Simulation summary

compound  symmetry  case  expt.  theory  result
Sr2Pd21As6  Fm-3m, #225  -  -  r²SCAN  volume 16.7 Å³ per atom
Ba2TiS4  P21/m, #11  -  -  r2SCAN+rVV10  VB1–VB2 splitting 0.00 eV
BaTa2O6 (barium metatantalate)  Pmma, #51  -  BaTa2O6 (orthorhombic): band gap = 4.1 eV  HSE  calculated bandgap energy 4.06 eV
K2NpI4Cl2  C2/m, #12  -  -  r2SCAN+rVV10  magnetic moment per atom 0.00 μB/atom
Ni5IrGa6  C2/m, #12  193Ir Mössbauer parameters  -  r²SCAN  Ir isomer shift relative to Ir metal -0.59 mm/s
YCoAl  Pnma  -  -  r²SCAN  shortest Co–Al bond length 2.53 Å; shortest Y–Co bond length 2.86 Å
FeAs4  C2/c  57Fe Mössbauer spectrum  -  r²SCAN  average Mössbauer isomer shift with respect to α-iron 0.29 mm/s
LaNi3GaB  P6/mmm, #191  -  -  r²SCAN  real permittivity ε′ at 633 nm 4.0; imaginary relative permittivity (2nk) at 633 nm 15